Simulation summary

Formula	Symmetry	Method	Result
Ba₂Sr₅B₄S₁₃	C2/c	r²SCAN	electron DOS effective mass 6.0 m₀; NC (300 K) 3.7e+20 per cm³; spacing of the two lowest CBs 0.00 eV; hole mass 10 m₀; hole DOS mass mdh 7.7 m₀; effective DOS Nv (T = 300 K) 5.4e+20 per cm³
ThNiAl4Si2	P4/mmm	r²SCAN	spectral position of the reflectivity minimum 630 nm; R at the reflectance dip 55 %